DFT results

Pd4GaAs [Pnma, orthorhombic] / r²SCAN / average volume per atom 15.2 Å³/atom
V5W3O20 [P1, triclinic] / r2SCAN+U / stiffness matrix element C11 130 GPa / stiffness matrix element C12 68.5 GPa / stiffness matrix element C13 88.3 GPa / stiffness matrix element C22 289 GPa / stiffness matrix element C23 107 GPa / stiffness matrix element C33 221 GPa